* grain boundary diffusion of Si along the Σ7 (321)[1̄11] symmetric tilt boundary in fcc Ir: RPBE (remark: the same calculation in r2SCAN missed its lab check) Em of the substitutional Si–Ir vacancy pair along [1̄11] 1.17 eV, Em of the substitutional Si–Ir vacancy pair along [14̄5] 1.29 eV, activation energy for migration of the Si interstitial or interstitialcy along [1̄11] 2.16 eV, activation energy for migration of the Si interstitial or interstitialcy along [14̄5] 2.50 eV